First-principles data

* Rb₂CsI₃Br₆ (space group #12): r²SCAN+D3(BJ) (remark: doubtful: it includes the strain energy of another functional's geometry) ΔE_mix vs. R3̄m CsIBr₂ and R3̄m RbIBr₂ 0.466 meV per atom
* Cs2RbI3Br6 (space group C2/m): r²SCAN+D3(BJ) (remark: doubtful: it includes the strain energy of another functional's geometry) ΔE_mix vs. R3̄m CsIBr₂ and R3̄m RbIBr₂ 0.421 meV per atom